{"compound": "orthorhombic TaO₂(NO₃)", "space_group": "Cmcm", "method": "r2SCAN+rVV10", "calculated minimum direct band gap [eV]": 2.32}
{"compound": "monoclinic BaMg₂Te₃", "space_group": "C2/m", "method": "r2SCAN meta-GGA", "crystallographic density Dx [g cm⁻³]": 4.11, "signed distance to the hull of all other phases (positive above) [meV per atom]": 88, "cohesive energy of the solid [eV atom⁻¹]": 3.37}
{"compound": "hexagonal CoPd₆PtSi₄", "space_group": "P6̄2m", "method": "r2SCAN meta-GGA", "crystallographic density Dx [g cm⁻³]": 9.94, "signed distance to the hull of all other phases (positive above) [meV per atom]": 55, "DOS at EF [per eV per atom]": 0.16}
{"compound": "rhombohedral BiScTe₃", "space_group": "R3̄m", "method": "r2SCAN+rVV10", "ΔHf [eV atom⁻¹]": -0.8}